Task: estimate the rVV10 result for a two-dimensional crystal of HfZrVS6 [No. 146] (layer number N = 1).
Answer: average DOS within approximately ±0.2 eV of the Fermi level 0.554 states/eV per atom, DOS spin polarization near EF 99.55 % and highest spin magnetic moment among all atomic sites 1.029 μB

Q: What does vdW-DF2 give for a (100)-oriented film of Ta4Mo (~11 Å thick ({210} of the parent cubic lattice), outermost Ta replaced by Zr)?
A: The average DOS within approximately ±0.2 eV of the Fermi level is 1.195 states/eV per atom.

Task: estimate the PBEsol result for Ni3AgSn3 [No. 8].
Answer: average DOS within approximately ±0.2 eV of the Fermi level 0.512 states/eV per atom, polycrystalline shear modulus in the Voigt-Reuss-Hill approximation 39.48 GPa, E_VRH 106.4 GPa, Hill-averaged Poisson ratio 0.347, longitudinal acoustic velocity (polycrystalline average) 4.327 km/s and polycrystalline transverse sound velocity 2.092 km/s

Q: What does r2SCAN give for the (100) surface of CaRuNiSi2 [I-4m2] (4.0 Å film) (remark: doubtful)?
A: The average DOS within approximately ±0.2 eV of the Fermi level is 0.675 states/eV per atom.

Q: What does r2SCAN+SOC give for the (100) surface of SrCuGaN [P4/nmm] (7.5 Å film) (remark: doubtful)?
A: The average DOS within approximately ±0.2 eV of the Fermi level is 0.246 states/eV per atom.

Q: What does HSE06 give for the ZrTe2(100) surface [No. 12] (9.5 Å thick film)?
A: The average DOS within approximately ±0.2 eV of the Fermi level is 0.331 states/eV per atom.

Task: estimate the r2SCAN result for the YZrN2(110) surface [No. 123] (7.0 Å thick film).
Answer: average DOS within approximately ±0.2 eV of the Fermi level 0.174 states/eV per atom

Q: What does LDA give for the ZrNbSb(100) surface [No. 62] (14.7 Å thick film)?
A: The average DOS within approximately ±0.2 eV of the Fermi level is 0.720 states/eV per atom.

Task: estimate the r2SCAN+D3(BJ) result for the (101) surface of Zr2Ta2Rh [I4/mmm] (6.5 Å film).
Answer: average DOS within approximately ±0.2 eV of the Fermi level 0.890 states/eV per atom

Task: estimate the HSE03 result for the (11-20) surface of TiNb3CN3 [R3m] (7.7 Å film).
Answer: average DOS within approximately ±0.2 eV of the Fermi level 0.293 states/eV per atom

Task: estimate the r2SCAN result for ScAgZn2 [F-43m].
Answer: average DOS within approximately ±0.2 eV of the Fermi level 0.387 states/eV per atom and mean Fermi speed 6.189 10⁵ m/s

Task: estimate the PBEsol result for TaNb8 [No. 139].
Answer: average DOS within approximately ±0.2 eV of the Fermi level 1.443 states/eV per atom, polycrystalline shear modulus in the Voigt-Reuss-Hill approximation 33.69 GPa, E_VRH 95.28 GPa, elastic stiffness constant C11 267.0 GPa, elastic stiffness constant C12 145.4 GPa and elastic stiffness constant C13 142.8 GPa

Q: What does LDA give for a (100)-oriented film of CaRuCuSi2 (thickness ~8 Å, La replacing the outermost Ca atoms) (remark: doubtful)?
A: The average DOS within approximately ±0.2 eV of the Fermi level is 0.543 states/eV per atom.

Task: estimate the PBEsol result for a (100) film of YbAu2Si2 (about 11 Å thick) (remark: doubtful).
Answer: average DOS within approximately ±0.2 eV of the Fermi level 1.589 states/eV per atom

Q: What does r2SCAN give for the Ti2VC2(001) surface [No. 12] (16.6 Å thick film)?
A: The average DOS within approximately ±0.2 eV of the Fermi level is 0.620 states/eV per atom.

Task: estimate the PBEsol+SOC result for the (0001) surface of AmCl3 [P63/m] (8.2 Å film) (remark: doubtful).
Answer: average DOS within approximately ±0.2 eV of the Fermi level 1.289 states/eV per atom

Task: estimate the PBEsol+D3(BJ) result for the InAu2Sb(110) surface [No. 123] (11.2 Å thick film).
Answer: average DOS within approximately ±0.2 eV of the Fermi level 0.410 states/eV per atom

Task: estimate the LDA result for the HfMnIrRh(110) surface [No. 216] (6.6 Å thick film).
Answer: average DOS within approximately ±0.2 eV of the Fermi level 0.725 states/eV per atom and highest spin magnetic moment among all atomic sites 3.869 μB

Task: estimate the vdW-DF3-opt1 result for YZrGe [No. 139].
Answer: average DOS within approximately ±0.2 eV of the Fermi level 1.150 states/eV per atom

Q: What does HSE06 give for a (001) film of Ir2Ni (about 12 Å thick ({110} on the underlying cubic axes), with Rh for the outermost Ir)?
A: The average DOS within approximately ±0.2 eV of the Fermi level is 0.733 states/eV per atom.

Q: What does r2SCAN give for Zr2O [Pnnm]?
A: The average DOS within approximately ±0.2 eV of the Fermi level is 0.409 states/eV per atom.

Q: What does PBEsol give for La4AuAg2Ga [No. 166]?
A: The average DOS within approximately ±0.2 eV of the Fermi level is 0.939 states/eV per atom, the polycrystalline shear modulus in the Voigt-Reuss-Hill approximation is 16.24 GPa, the E_VRH is 44.82 GPa, the elastic stiffness constant C11 is 89.78 GPa, the elastic stiffness constant C12 is 52.86 GPa and the elastic stiffness constant C13 is 44.86 GPa.

Q: What does PBEsol give for the (100) surface of Cu2GeSeTe2 [Imm2] (8.5 Å film) (remark: doubtful: this method may have relaxed the cell to another structure than the given one)?
A: The average DOS within approximately ±0.2 eV of the Fermi level is 0.553 states/eV per atom.

Task: estimate the HSE06 result for Ti5Pd [No. 65].
Answer: average DOS within approximately ±0.2 eV of the Fermi level 0.874 states/eV per atom